DFT results

Formula; Space group; Case; Functional; Compression modulus [GPa]
TiMnCo4Sn2 intermetallic; P4/mmm; 1/1 superlattice; r²SCAN; 172
ScTiAu2 intermetallic; Pmm2; 1/1 superlattice; SevenNet-l3i5 (machine-learned potential); 109